First-principles data

| Crystal | Symmetry | Functional | Remark | Result |
|---|---|---|---|---|
| Na2YBiO4 | P2/m | OFR2 | - | direction-averaged hole mass mh (harmonic mean) 1.022 m_0 |
| Mg4GeSe5 | I4/m | HSEsol | - | direction-averaged hole mass mh (harmonic mean) 0.202 m_0 |
| Na5PS | P4/mmm | SOGGA | doubtful | direction-averaged hole mass mh (harmonic mean) 0.685 m_0 |
| Gd2Si2O7 | C2/m | DFT (PBEsol) | doubtful | direction-averaged hole mass mh (harmonic mean) 1.272 m_0 |
| ordered RbCl0.25Br0.75 | Pm-3m | vdW-DF2 | - | direction-averaged hole mass mh (harmonic mean) 1.452 m_0; polycrystalline shear modulus in the Voigt-Reuss-Hill approximation 7.48 GPa; E_Hill 19.27 GPa; C11 37.98 GPa; C12 3.73 GPa |
| LaSeS | Cm | DFT (PBEsol) | doubtful | direction-averaged hole mass mh (harmonic mean) 0.572 m_0 |
| HgSb2S4 | C2/m | WC | - | direction-averaged hole mass mh (harmonic mean) 0.765 m_0 |
| Li3TaSe4 | P-43m | rMGGAC | - | direction-averaged hole mass mh (harmonic mean) 1.770 m_0 |
| LuNbS3O | C2 | DFT (PBEsol) | doubtful | direction-averaged hole mass mh (harmonic mean) 0.982 m_0 |
| K2TeBr3Cl3 | Cm | r2SCAN meta-GGA | doubtful | direction-averaged hole mass mh (harmonic mean) 1.704 m_0 |
| ordered In2Se1.5S1.5 | Cm | optPBE-vdW | doubtful | direction-averaged hole mass mh (harmonic mean) 1.023 m_0 |
| GaTaO4 | F-43m | r2SCAN+D3(BJ) | doubtful | direction-averaged hole mass mh (harmonic mean) 3.532 m_0 |
| ordered In0.2Al0.8P | R3m | r2SCAN+D4 | - | direction-averaged hole mass mh (harmonic mean) 0.392 m_0 |
| Hf2PtS2Se4 | P3m1 | r2SCAN+rVV10 | - | direction-averaged hole mass mh (harmonic mean) 0.282 m_0; polycrystalline shear modulus in the Voigt-Reuss-Hill approximation 27.66 GPa; E_Hill 67.34 GPa; C11 147.3 GPa; C12 33.21 GPa |
| Al2InB2As5 | Cm | r2SCAN+rVV10 | - | direction-averaged hole mass mh (harmonic mean) 0.316 m_0; mixing energy relative to Al3B2As5 and In3B2As5 in the Imm2 structure 6.186 meV atom⁻¹ |
| AgInI4 | I-4 | SCAN+rVV10 | - | direction-averaged hole mass mh (harmonic mean) 0.849 m_0 |